DFT results

Within r²SCAN, Ba2Pb2Hf3ZrO12 [P-4m2, no. 115] (remark: doubtful: the cell and its end members may not have kept one structure) is found to have a formation energy referenced to the Fm-3m phases of BaPbHf2O6 and BaPbZr2O6 of 0.021 meV/atom.